First-principles data

SrCuPu<sub>2</sub>N<sub>4</sub> in Cmcm
functional: r²SCAN
ρλ product along the least favorable axis: 57.1 ×10⁻¹⁶ Ω m²
spin polarization P of the electric current: 100 %

W2Ni6Ru in C2/m
functional: r²SCAN
ρλ product along the least favorable axis: 15.7 ×10⁻¹⁶ Ω m²

La<sub>3</sub>Ni<sub>4</sub> in Cmcm
functional: r²SCAN
ρλ product along the least favorable axis: 32.0 ×10⁻¹⁶ Ω m²

Cu2Ag3Au4 in C2/m
functional: r²SCAN
ρλ product along the least favorable axis: 11.7 ×10⁻¹⁶ Ω m²